Simulation summary

Crystal; Symmetry; System; Theory; Remark; Formation energy [eV]
Ge₇Y₄; P2₁, monoclinic; neutral germanium vacancy defect (site 1 of 4), in the yttrium-rich limit, using a cell of 44 atoms; PET-MAD-S 1.6 (machine-learned potential); doubtful; -1.34
Ag₃Au₂La₃; P6̄2m, hexagonal; neutral oxygen interstitial, 24-atom cell, chemical potentials of the pure elements; GGA-PBEsol; -; -4.27
BCrW; Pnma, orthorhombic; neutral tungsten vacancy defect, 24-atom cell, chemical potentials of the pure elements; HSE; doubtful: it includes the strain energy of another functional's geometry; 3.50
Al₁₂Mo₂NbTi; I4/mmm, tetragonal; neutral molybdenum antisite on the aluminum site (next to 8 Al, 2 Nb and 2 Ti), 32-atom cell, chemical potentials of the pure elements; PET-MAD-S 1.6 (machine-learned potential); -; 1.62
ordered Hf₀.₅Ti₀.₅MoN; Pm, monoclinic; neutral hafnium interstitial, 24-atom cell, chemical potentials of the pure elements; GGA-PBEsol; -; 7.21
Sn5S8Se2; P-3m1; neutral S-on-Se antisite, 45-atom cell, from the pure elements; PET-OMat-S+D3(BJ) (machine-learned potential); -; -0.35
Au₂KTe₂Tl; P3̄m1, trigonal; neutral gold vacancy defect, 24-atom cell, chemical potentials of the pure elements; mBEEF; doubtful: it includes the strain energy of another functional's geometry; 0.42
As₃Ga₂In₄P₃; P4̄m2, tetragonal; neutral indium antisite on the gallium site, 24-atom cell, chemical potentials of the pure elements; GGA-PBEsol; doubtful; 0.24
Hf₅Te₈; C2/m, monoclinic; neutral hafnium vacancy defect (site 3 of 3), in the hafnium-rich limit, using a cell of 26 atoms; SevenNet-l3i5 (machine-learned potential); -; 1.59
CsRbTl2I4; P2/m; neutral Tl vacancy (site 2 of 2), 32-atom cell, from the pure elements; MACE-MPA-0 (machine-learned potential); -; 1.11
Hf₄NiSi; P4/mcc, tetragonal; neutral silicon antisite on the nickel site, 24-atom cell, chemical potentials of the pure elements; MACE-MPA-0 (machine-learned potential); -; -1.29
AuSn2Sb; R-3m; neutral H interstitial, 28-atom cell, from the pure elements; PET-OMat-S (machine-learned potential); -; 0.88